Computed values

Within transition-state theory on r2SCAN+rVV10, the reaction C-H* + RuO4 → C-(RuO4·H)* at a full inhibitor layer of HCOOH (bound by HCOOH + OH* → CHO2* + H2O; 1.4 per nm²) on methyl-functionalized amorphous SiO$_{2}$ (model of SiOCH) with 2.8 Si-CH$_{3}$/nm² and 1.4 OH/nm² (A = 1.45 nm², P = 10 Pa) (remark: not checked against measurements; one patch of a glass that a learned potential made; the slab may have a lower form; with estimated vibrations) is found to have a log10 of the prefactor of the reaction from the adsorbed state in s⁻¹ (250 °C) of 11.4 and a log10 of the rate constant of the reaction from the adsorbed state in s⁻¹ (250 °C) of -0.7.

The reaction Hthd → thd* + H* (by O-H scission; Hthd = 2,2,6,6-tetramethyl-3,5-heptanedione (enol)) on a-Al$_{2}$O$_{3}$ with an OH site density of 7.2 sites/nm² (A = 2.22 nm², P = 10 Pa) was studied in transition-state theory on r2SCAN+rVV10 (remark: this method missed its lab check on sticking probabilities; one patch of a glass that a learned potential made; the slab has a lower form; with estimated vibrations), where its log10 of the prefactor of the reaction from the adsorbed state in s⁻¹ (250 °C) equals 12.1 and its log10 of the rate constant of the reaction from the adsorbed state in s⁻¹ (250 °C) equals 4.4.

The reaction MoOF5* + H2 → MoHF5(OH)* on amorphous HfO$_{2}$ surface with 6.7 OH groups per nm² on which MoF$_{6}$ has dissociated into adsorbed MoF$_{5}$ and F (one O atom moves from the surface to Mo as the product relaxes) (A = 1.19 nm², P = 10 Pa) was studied in transition-state theory on r2SCAN+rVV10 (remark: not checked against measurements; one patch of a glass that a learned potential made; the precursor's own reaction is doubtful; with estimated vibrations), where its log10 of the prefactor of the reaction from the adsorbed state in s⁻¹ (250 °C) equals 11.9 and its log10 of the rate constant of the reaction from the adsorbed state in s⁻¹ (250 °C) equals -6.9.

The reaction Hf(NMe2)4 → Hf(NMe2)3* + NMe2* (Hf(NMe2)4 = tetrakis(dimethylamido)hafnium) at a full inhibitor layer of hexanethiol (bound by HexSH → C6H13S* + ½ H2; 6.1 per nm²), less one molecule per cell, on clean W(110) (A = 1.48 nm², P = 10 Pa) was studied in transition-state theory on r2SCAN+rVV10 (remark: not checked against measurements; from a constrained structure, not a true saddle; the reference layer relaxed to a lower form; with estimated vibrations), where its log10 of the prefactor of the reaction from the adsorbed state in s⁻¹ (250 °C) equals 8.2 and its log10 of the rate constant of the reaction from the adsorbed state in s⁻¹ (250 °C) equals -57.1.

The reaction [C6H5S]* + MoCl5 → Cl* + [C6H5S]MoCl4* at a full inhibitor layer of benzenethiol (bound by PhSH → C6H5S* + ½ H2; 2.8 per nm²) on clean TiN(100) (A = 1.78 nm², P = 10 Pa) was studied in transition-state theory on r2SCAN+rVV10 (remark: not checked against measurements; from a constrained structure, not a true saddle; the top lies beyond the product, and no barrier on the way was located; with estimated vibrations), where its log10 of the prefactor of the reaction from the adsorbed state in s⁻¹ (400 °C) equals 13.2.

The reaction O-H* + Ru(tmm)(CO)3 → O-Ru(CO)3(tmm·H)* (Ru(tmm)(CO)3 = tricarbonyl(trimethylenemethane)ruthenium) at a full inhibitor layer of (dimethylamino)trimethylsilane (bound by SiMe3(NMe2) + H* → SiC3H9* + C2H7N; 2.5 per nm²) on a-Si$_{2}$N$_{2}$O with NH$_{2}$, OH and NH surface densities of 1.7, 3.4 and 3.4 nm⁻² (A = 1.18 nm², P = 10 Pa) was studied in transition-state theory on r2SCAN+rVV10 (remark: not checked against measurements; from a constrained structure, not a true saddle; its edge-sharing tetrahedra may be unusually reactive; one patch of a glass that a learned potential made; the slab has a lower form; with estimated vibrations), where its log10 of the prefactor of the reaction from the adsorbed state in s⁻¹ (250 °C) equals 12.9 and its log10 of the rate constant of the reaction from the adsorbed state in s⁻¹ (250 °C) equals -22.7.

Within transition-state theory on r2SCAN+rVV10, the reaction Hf(OtBu)4 → Hf(OtBu)3* + OtBu* (Hf(OtBu)4 = tetrakis(tert-butoxo)hafnium) at a full inhibitor layer of pyridine (bound by pyridine → pyridine*; 2.5 per nm²) on clean Ru(0001) (A = 1.57 nm², P = 10 Pa) (remark: not checked against measurements; the inhibitors move aside, over an unknown barrier; with estimated vibrations) is found to have a log10 of the prefactor of the reaction from the adsorbed state in s⁻¹ (250 °C) of 11.8 and a log10 of the rate constant of the reaction from the adsorbed state in s⁻¹ (250 °C) of -5.4.

The reaction Ru(tmm)(CO)3 → Ru(tmm)(CO)2* + CO* (Ru(tmm)(CO)3 = tricarbonyl(trimethylenemethane)ruthenium) at a full inhibitor layer of acetic acid (bound by AcOH → C2H3O* + O* + ½ H2; 3.9 per nm²) on clean Mo(110) (A = 1.54 nm², P = 10 Pa) was studied in transition-state theory on r2SCAN+rVV10 (remark: not checked against measurements; from a constrained structure, not a true saddle; with estimated vibrations), where its log10 of the prefactor of the reaction from the adsorbed state in s⁻¹ (250 °C) equals 10.8 and its log10 of the rate constant of the reaction from the adsorbed state in s⁻¹ (250 °C) equals 2.9.